| crystal | case | functional | remark | result |
|---|---|---|---|---|
| Si(100)-2×1 with the dangling bond of every dimer atom saturated by one Br | etch step (*Si)2(*SiBr)SiBr + HCl(g) → (*Si)2SiBrCl + *SiHBr (HCl breaking the Si-Si dimer bond), 1.18 nm² cell | r2SCAN+rVV10 | this method missed its lab check on barriers | E_act (adsorbed reactants → TS) 2.07 eV; ΔE‡ measured from the separated reactants 1.87 eV; backward barrier 1.44 eV; overall Ea (max. rise from any state to a later state) 2.07 eV |
| pristine Ru(0001) | reaction C6H6N* + H2 → aniline + H* at a full inhibitor layer of aniline (bound by aniline → C6H6N* + ½ H2; 1.9 per nm²), 1.57 nm² cell | r2SCAN+rVV10 | this method missed its lab check on layers' densities and losses | surface reaction barrier starting from the adsorbed state 0.40 eV; transition-state energy referenced to the reactants at infinite separation -0.16 eV; E(adsorbed products) − E(separated reactants) -1.00 eV; E(separated products) − E(separated reactants) 1.84 eV; product desorption energy 2.84 eV |
| amorphous MoO3 with 4.1 OH per nm² (a model of molybdenum's native oxide) | reaction Hf(NMe2)4 → Hf(NMe2)3* + NMe2* (Hf(NMe2)4 = tetrakis(dimethylamido)hafnium) at a full inhibitor layer of ethanol (bound by EtOH + OH* → C2H5O* + H2O; 3.4 per nm²), less one molecule per cell,, 1.46 nm² cell | HSE06-D3(BJ)//r2SCAN+rVV10 | not checked against measurements; a structure isn't fully relaxed; from a constrained structure, not a true saddle; one patch of a glass that a learned potential made | surface reaction barrier starting from the adsorbed state 0.77 eV |
| a-Si3N4 slab terminated by NH2 (4.3 nm⁻²) and NH (4.3 nm⁻²) | reaction FC6H4NH2 → C6H5FN* + H* (by N-H scission, opening one of the surface's Si-N bonds), 1.16 nm² cell | ωB97M-V//r2SCAN+rVV10 | r2SCAN+rVV10 missed its lab check on barriers; a lower path may exist; its edge-sharing tetrahedra may be unusually reactive; one patch of a glass that a learned potential made; the adsorbed and transition states count from slightly different forms of the surface; the slab has a lower form | surface reaction barrier starting from the adsorbed state 1.68 eV |
| 4H-SiC(0001), with one OH on each top Si atom | reaction O-H* + Ru(tmm)(CO)3 → O-Ru(CO)3(tmm·H)* (Ru(tmm)(CO)3 = tricarbonyl(trimethylenemethane)ruthenium), 0.98 nm² cell | rev-vdW-DF2//r2SCAN+rVV10 | r2SCAN+rVV10 missed its lab check on barriers; on the hexagonally stacked one of this polytype's two terraces | surface reaction barrier starting from the adsorbed state 1.94 eV; transition-state energy referenced to the reactants at infinite separation 1.55 eV |
| clean Si0.5Ge0.5(001)-(2×1) | reaction PH3(g) → PH2* + H* (dissociative adsorption) at the two atoms of one dimer (bare Si and bare Si), 2.46 nm² cell | r2SCAN+rVV10 | this method missed its lab check on barriers; one random arrangement of the alloy | barrier height referenced to the adsorbed state 0.84 eV; apparent barrier referenced to separated reactants -0.53 eV; reverse activation barrier Ea(rev) 1.79 eV |
| bare Mo(110) | reaction HBpin → B(pin)* + H* (HBpin = pinacolborane), 1.12 nm² cell | optB88-vdW//r2SCAN+rVV10 | r2SCAN+rVV10 missed its lab check on barriers | surface reaction barrier starting from the adsorbed state 0.09 eV; transition-state energy referenced to the reactants at infinite separation -1.71 eV |
| hydroxylated α-cristobalite SiO2(101) with 4.9 single silanols per nm² | reaction O-Mo(NtBu)2(NMe2)* → O-Mo(NtBu)(NMe2)(NH)* + Me2C=CH2 (alkene elimination; following O-H* + Mo(NtBu)2(NMe2)2 → O-Mo(NtBu)2(NMe2)* + HNMe2; the grafted Mo is bonded to one O of the surface), 1.63 nm² cell | HSE06-D3(BJ)//r2SCAN+rVV10 | not checked against measurements; a lower path may exist | Ea (relative to an intermediate) 2.36 eV; reverse reaction barrier measured from an intermediate 0.80 eV; effective energy barrier including the desorption step (largest climb from any state to any later state) 2.46 eV |